DFT results

Ga2TeSe, neutral Se_{Te} in a sheet, periodic cell with 36 atoms by GGA-PBE => vertical distance between the top and bottom atoms 4.981 Å, mean outward NN displacement Δr around the defect -0.051 Å, max. displacement of host atoms 0.070 Å
W4SeS7, neutral V_{S} (site 3 of 3) in a sheet, periodic cell with 36 atoms by GGA-PBEsol => vertical distance between the top and bottom atoms 3.403 Å, mean outward NN displacement Δr around the defect -0.027 Å, max. displacement of host atoms 0.097 Å
InTe, Pb_{In} in a sheet, 25% Pb-doped by GGA-PBEsol => vertical distance between the top and bottom atoms 5.899 Å, average distance from the dopant site to its 4 nearest neighbors 2.990 Å, change in the in-plane area per atom 2.688 %
CaH4CdO4 [P2/m], sheet, 2 layers by PBE+D3(BJ) => vertical distance between the top and bottom atoms 8.986 Å, mean interlayer distance 4.726 Å
Ti2N2FBr, neutral N vacancy (site 2 of 2) in a sheet, 24-atom cell by GGA-PBEsol => vertical distance between the top and bottom atoms 4.903 Å, mean outward NN displacement Δr around the defect 0.103 Å, max. displacement of host atoms 0.109 Å
Sc4Se3Te3, neutral Se_{Te} (3-fold site) in a sheet, periodic cell with 20 atoms by GGA-PBE => vertical distance between the top and bottom atoms 6.798 Å, mean outward NN displacement Δr around the defect -0.049 Å, max. displacement of host atoms 0.060 Å
BiMoN3, C_{N} (1-fold site) in a sheet, 6.67% C-doped by GGA-PBE => vertical distance between the top and bottom atoms 3.559 Å, average distance from the dopant atom to the nearest neighboring atom 1.747 Å, change in the in-plane area per atom 0.088 %
Zr3S4Se2, neutral V_{Zr} (site 2 of 2) in a sheet, periodic cell with 27 atoms by GGA-PBEsol => vertical distance between the top and bottom atoms 3.110 Å, mean outward NN displacement Δr around the defect 0.009 Å, max. displacement of host atoms 0.239 Å
BiSb3Se3Te3, neutral V_{Se} (next to 2 Bi and 4 Sb) in a sheet, periodic cell with 20 atoms by GGA-PBEsol => vertical distance between the top and bottom atoms 7.063 Å, mean outward NN displacement Δr around the defect -0.123 Å, max. displacement of host atoms 0.210 Å
SnS2, neutral V_{S} in a sheet, periodic cell with 36 atoms by GGA-PBEsol => vertical distance between the top and bottom atoms 3.336 Å, mean outward NN displacement Δr around the defect 0.091 Å, max. displacement of host atoms 0.565 Å
LiOH [P4/nmm, tetragonal], isolated sheet, 4L by r2SCAN+D3(BJ) => vertical distance between the top and bottom atoms 16.04 Å
TaMoSe4, Nb_{Ta} in a sheet, 16.7% Nb-doped by GGA-PBE => vertical distance between the top and bottom atoms 3.361 Å, average distance from the dopant site to its 6 nearest neighbors 2.597 Å, change in the in-plane area per atom 0.014 %
HfSeTe, neutral V_{Te} in a sheet, periodic cell with 48 atoms by GGA-PBEsol => vertical distance between the top and bottom atoms 3.503 Å, mean outward NN displacement Δr around the defect 0.350 Å, max. displacement of host atoms 0.351 Å
In5GaSe6, neutral Ga_{Se} (site 5 of 6) in a sheet, periodic cell with 36 atoms by r²SCAN => vertical distance between the top and bottom atoms 5.467 Å, mean outward NN displacement Δr around the defect 0.163 Å, max. displacement of host atoms 0.214 Å
Sb2SSeTe, neutral V_{Te} (3-fold site) in a sheet, periodic cell with 20 atoms by GGA-PBEsol => vertical distance between the top and bottom atoms 7.222 Å, mean outward NN displacement Δr around the defect -0.093 Å, max. displacement of host atoms 0.293 Å
In3GaSe3S, Pb_{In} (next to 1 In, 1 S and 2 Se) in a sheet, 16.7% Pb-doped by r²SCAN => vertical distance between the top and bottom atoms 5.447 Å, average distance from the dopant site to its 4 nearest neighbors 2.828 Å, change in the in-plane area per atom 2.657 %
H2P2ZrO6 [P-3m1, trigonal], isolated sheet, 2L by PBE+D3(BJ) => vertical distance between the top and bottom atoms 11.56 Å, mean interlayer distance 5.468 Å
Ge4S2SeTe, neutral Ge_{Te} in a sheet, periodic cell with 32 atoms by GGA-PBEsol => vertical distance between the top and bottom atoms 3.015 Å, mean outward NN displacement Δr around the defect -0.183 Å, max. displacement of host atoms 0.223 Å
GeSb2S4, neutral V_{Ge} in a sheet, periodic cell with 28 atoms by rev-vdW-DF2 => vertical distance between the top and bottom atoms 10.12 Å, mean outward NN displacement Δr around the defect -0.102 Å, max. displacement of host atoms 1.005 Å
MoPt, (001) film, about 10 Å thick ({10-10} on the underlying hexagonal axes), with Ag for the outermost Pt by LDA (remark: doubtful) => vertical distance between the top and bottom atoms 8.358 Å
MoTe2, Sb_{Te} in a sheet, 4.17% Sb-doped by GGA-PBE => vertical distance between the top and bottom atoms 3.775 Å, average distance from the dopant site to its 3 nearest neighbors 2.790 Å, change in the in-plane area per atom -0.482 %
Bi2Te2Se, neutral Bi_{Se} in a sheet, periodic cell with 35 atoms by GGA-PBE => vertical distance between the top and bottom atoms 7.378 Å, mean outward NN displacement Δr around the defect 0.092 Å, max. displacement of host atoms 0.151 Å
TaMo3Se8, neutral V_{Se} (site 2 of 4) in a sheet, periodic cell with 36 atoms by r²SCAN => vertical distance between the top and bottom atoms 3.388 Å, mean outward NN displacement Δr around the defect -0.009 Å, max. displacement of host atoms 0.134 Å
Sb2Se3, neutral V_{Sb} (6-fold site) in a sheet, periodic cell with 30 atoms by GGA-PBE => vertical distance between the top and bottom atoms 5.801 Å, mean outward NN displacement Δr around the defect 0.042 Å, max. displacement of host atoms 0.266 Å